Computed values

compound	space group	case	functional	atomic volume [Å³ per atom]
CdCl3Fr	No. 221	-	PET-MAD-S 1.6+D3(BJ) (machine-learned potential)	29
Ba2GeO4	No. 139	-1% uniaxial strain along [001]	PBEsol	15